Computed values

Compound & Case & Theory & Remark & Result \\
\hline
Si_Ir at the Σ5 (310)[001] STGB of CsCl-type IrAl & A = 0.85 nm² per solute & DFT (PBEsol) & not checked against measurements; the solute relaxes over 1 Å off that site & minimum segregation energy over all sites, relative to a substitutional site in bulk IrAl (negative if bound) -2.23 eV \\
Cl substituting for Ir at the metastable form of the coincidence interface of IrAl(110) with O-terminated α-quartz SiO2(0001) & substituting for Ir 0.3 Å from the interface plane, towards the SiO2, one solute atom per 1.27 nm², matched at 10:6 surface cells, rotated by 0°, SiO2 strained by 1.4% and -0.6% & r2SCAN meta-GGA & not checked against measurements; an idealized interface, with no sites tried inside the SiO2; the partner has distorted; the clean interface may be only metastable; the host has moments that may be an artifact; the solute relaxes over 1 Å off that site & solute segregation energy, referenced to a substitutional site in bulk IrAl (negative values favour segregation) -4.57 eV \\